First-principles data

| crystal | space group | functional | density [g/cm³] | mean distance to the nearest neighbour [Å] | lattice constant a [Å] | lattice constant c [Å] | mean distance from the Cd site to its 6 nearest neighbours [Å] |
|---|---|---|---|---|---|---|---|
| Cd4Se2SnTe3 | R3m, rhombohedral | DFT (r2SCAN) | 6.889 | 2.955 | 4.225 | 51.87 | 2.967 |